We ran r2SCAN+rVV10 on Ba2SeCl2 (P-3m1, trigonal) and found that its avg. Bader vol. (Ba) is 27.6 Å³, its avg. Bader vol. (Se) is 44.6 Å³ and its avg. Bader vol. (Cl) is 32.6 Å³.

When TiSe (titanium selenide) (P21/m, monoclinic) is calculated with r2SCAN+rVV10, the avg. Bader vol. (Ti) is 11.6 Å³ and the avg. Bader vol. (Se) is 25.3 Å³.

When Rb3U3VS8 (rubidium uranium vanadium sulfide) (R-3m, rhombohedral) is calculated with r2SCAN+rVV10, the avg. Bader vol. (Rb) is 27.9 Å³, the avg. Bader vol. (U) is 20.2 Å³, the avg. Bader vol. (V) is 12.1 Å³ and the avg. Bader vol. (S) is 31.3 Å³.

We ran r²SCAN on CaLaPd2Cu2 (P-3m1) and found that its avg. Bader vol. (Ca) is 14.0 Å³, its avg. Bader vol. (La) is 21.8 Å³, its avg. Bader vol. (Pd) is 25.8 Å³ and its avg. Bader vol. (Cu) is 18.9 Å³.

We ran r²SCAN on Sr2Pd3In (P63/mmc) and found that its avg. Bader vol. (Sr) is 18.6 Å³, its avg. Bader vol. (Pd) is 24.0 Å³ and its avg. Bader vol. (In) is 22.2 Å³.

When the La-Ru compound La2Ru (Pnma, orthorhombic) is calculated with r²SCAN, the avg. Bader vol. (La) is 25.7 Å³ and the avg. Bader vol. (Ru) is 32.4 Å³.

When Ca3N (calcium nitride) (P63/mcm, hexagonal) is calculated with r2SCAN+rVV10, the avg. Bader vol. (Ca) is 27.3 Å³ and the avg. Bader vol. (N) is 22.7 Å³.

We ran r²SCAN on Pd3Zn3Si (palladium zinc silicide) (R-3m, rhombohedral) and found that its avg. Bader vol. (Pd) is 17.5 Å³, its avg. Bader vol. (Zn) is 12.8 Å³ and its avg. Bader vol. (Si) is 15.2 Å³.

When Y6NiSe5 (yttrium nickel selenide) (C2/m, monoclinic) is calculated with r²SCAN, the avg. Bader vol. (Y) is 16.2 Å³, the avg. Bader vol. (Ni) is 31.1 Å³ and the avg. Bader vol. (Se) is 32.2 Å³.

When the La-Pt-Zn compound La3Pt6Zn2 (Im-3m, cubic) is calculated with r²SCAN, the avg. Bader vol. (La) is 23.9 Å³, the avg. Bader vol. (Pt) is 21.1 Å³ and the avg. Bader vol. (Zn) is 13.9 Å³.

When Pb2AuNpO8 (C2/m) is calculated with r²SCAN, the avg. Bader vol. (Pb) is 16.0 Å³, the avg. Bader vol. (Au) is 17.9 Å³, the avg. Bader vol. (Np) is 14.2 Å³ and the avg. Bader vol. (O) is 13.9 Å³.

We ran r²SCAN on Mg2RhGe (magnesium rhodium germanide) (R3m, rhombohedral) and found that its avg. Bader vol. (Mg) is 6.8 Å³, its avg. Bader vol. (Rh) is 31.2 Å³ and its avg. Bader vol. (Ge) is 26.0 Å³.

When C10H8ClN3O2 (P-1) is calculated with r2SCAN+rVV10, the avg. Bader vol. (C) is 9.1 Å³, the avg. Bader vol. (H) is 6.2 Å³, the avg. Bader vol. (O) is 16.2 Å³, the avg. Bader vol. (N) is 14.2 Å³ and the avg. Bader vol. (Cl) is 32.1 Å³.

When La2Co3As4 (lanthanum cobalt arsenide) (P-4m2, tetragonal) is calculated with r²SCAN, the avg. Bader vol. (La) is 21.0 Å³, the avg. Bader vol. (Co) is 13.0 Å³ and the avg. Bader vol. (As) is 21.5 Å³.

We ran r2SCAN+rVV10 on AgC5O3NH4S (C2) and found that its avg. Bader vol. (Ag) is 20.9 Å³, its avg. Bader vol. (C) is 9.8 Å³, its avg. Bader vol. (O) is 16.1 Å³, its avg. Bader vol. (N) is 12.2 Å³, its avg. Bader vol. (H) is 5.2 Å³ and its avg. Bader vol. (S) is 5.0 Å³.

When BaInSn (P-6m2) is calculated with r²SCAN, the avg. Bader vol. (Ba) is 31.3 Å³, the avg. Bader vol. (In) is 35.1 Å³ and the avg. Bader vol. (Sn) is 39.9 Å³.